DFT results

| Crystal | Case | Method | Remark | Segregation energy ΔE_seg from a bulk Ru substitutional site (negative if bound) [eV] |
|---|---|---|---|---|
| silicon impurity at the (10-13)[1-210] symmetric tilt boundary in hexagonal close-packed ruthenium | solute swapped for a Ru atom 2.3 Å from the plane of the boundary, one per 0.67 nm² of boundary area | DFT-r2SCAN | this method missed its lab check | -0.11 |